DFT-HSE06 run on missing Si atom near the interface of SiO2 with Si(001) (model 3), 0.5 Å into the Si from interface 1, at a site bonded to 4 Si (remark: one site in one model; includes a wider rearrangement of the stack; its rebonding leaves an atom further out short of a bond; this method missed its lab check) finished: U_eff (q = -1) = -0.16 eV
DFT-HSE06 run on O vacancy near the interface of orthorhombic HfO2(100) on amorphous Al2O3, 0.1 Å into the amorphous Al2O3 from interface 2, at a site bonded to 2 Al + 2 Hf (remark: one site in one model; a lower structure may be missing; this method missed its lab check) finished: U_eff (q = +1) = -0.32 eV
TASK run on an O vacancy near the interface of orthorhombic Hf0.5Zr0.5O2(100) on amorphous Al2O3, 5.9 Å into the orthorhombic Hf0.5Zr0.5O2 from interface 1, at a site bonded to 1 Hf + 2 Zr (remark: one site in one model; the same calculation in HSE06 missed its lab check) finished: U_eff (q = 0) = 0.92 eV, U_eff (q = -1) = -0.07 eV
DFT-r2SCAN run on an Al vacancy near the interface of Al2O3 on Al0.25Ga0.75N(0001), 4.1 Å into the Al0.25Ga0.75N from interface 2, the N face, (000-1), of Al0.25Ga0.75N against Al2O3, at a site bonded to 4 N (remark: one site in one model; the same calculation in HSE06 missed its lab check) finished: U_eff (q = -1) = 0.48 eV, U_eff (q = -2) = 0.43 eV
DFT-HSE06 run on As monovacancy near the interface of HfO2-capped, In-terminated InAs(001), 5.0 Å into the InAs from interface 1, the upper cation-terminated (001) face of InAs against HfO2, at a site bonded to 4 In (remark: one site in one model; the defect moves or rebonds away from this site; not converged with the cell's size; this method missed its lab check) finished: U_eff (q = -2) = -0.03 eV
TASK run on V_Si near the Al2O3/Si(001) interface, 0.4 Å into the Si from interface 2, the lower (001) face of Si against Al2O3, at a site bonded to 2 O + 2 Si (remark: one site in one model; includes a wider rearrangement of the stack; the carrier is trapped on other atoms nearby; its rebonding leaves an atom further out short of a bond; not converged with the cell's size; the same calculation in HSE06 missed its lab check) finished: U_eff (q = +1) = 0.06 eV, U_eff (q = 0) = 0.92 eV
TASK run on a Si vacancy near the interface of SiO2 on 4H-SiC(1-100), 2.1 Å into the 4H-SiC from interface 2, at a site bonded to 4 C (remark: one site in one model; the defect moves or rebonds away from this site; includes a wider rearrangement of the stack; the same calculation in HSE06 missed its lab check) finished: U_eff (q = +1) = 1.28 eV, U_eff (q = 0) = -0.30 eV, U_eff (q = -1) = 0.36 eV
TASK run on oxygen interstitial near the heterointerface of an amorphous HfO2 film on amorphous InGaZnO4, 3.8 Å into the amorphous HfO2 from interface 1, bonded to 3 Hf at charge +2, bonded to 1 Ga + 2 Hf + 1 In at charge -2 (remark: one site in one model; the defect moves or rebonds away from this site; not converged with the cell's size; the same calculation in HSE06 missed its lab check) finished: U_eff (q = +1) = -1.17 eV
TASK run on N-vacancy defect near the interface between HfO2 and GaN(0001), 6.2 Å into the GaN from interface 2, the N face, (000-1), of GaN against HfO2, at a site bonded to 4 Ga (remark: one site in one model; the same calculation in HSE06 missed its lab check) finished: U_eff (q = +2) = -0.21 eV, U_eff (q = +1) = 2.72 eV, U_eff (q = 0) = -0.01 eV
TASK run on N on O's site near the interface of Al2O3 on GaN(0001), 1.1 Å into the amorphous Al2O3 from interface 1, the Ga face, (0001), of GaN against Al2O3, at a site bonded to 2 Al + 1 Ga (remark: one site in one model; includes a wider rearrangement of the stack; its depth differs with its charge; the same calculation in HSE06 missed its lab check) finished: U_eff (q = +1) = -1.93 eV, U_eff (q = 0) = 2.79 eV
DFT-r2SCAN run on single aluminum vacancy near the interface of fully strained Al0.25Ga0.75N on (0001)-oriented GaN, 6.1 Å into the Al0.25Ga0.75N from interface 2, the N face, (000-1), of GaN against Al0.25Ga0.75N, at a site bonded to 4 N (remark: one site in one model; not converged with the cell's size; the same calculation in HSE06 missed its lab check) finished: U_eff (q = -2) = 0.30 eV
DFT-HSE06 run on V_Si near the Al2O3/4H-SiC(0001) interface, 4.0 Å into the 4H-SiC from interface 2, the C face, (000-1), of 4H-SiC against Al2O3, at a site bonded to 4 C (remark: one site in one model; the defect moves or rebonds away from this site; includes a wider rearrangement of the stack; involves a charge that breaks a bond of the interface's own; this method missed its lab check) finished: U_eff (q = +1) = 0.18 eV